DFT results

[r2SCAN+rVV10] tetragonal AgCu2SbS4 (I-42m): shear modulus = 20 GPa, Young modulus = 56 GPa
[r2SCAN+rVV10] orthorhombic AgHBrF (Cmc21): shear modulus = 5 GPa, Young modulus = 13 GPa
[r2SCAN+U] cubic platinum indium oxide (Pt2In2O7) (Fd-3m): shear modulus = 110 GPa, Young modulus = 283 GPa
[DFT-r2SCAN] monoclinic ordered ZnGeAs0.5P1.5 (C2): shear modulus = 52 GPa, Young modulus = 129 GPa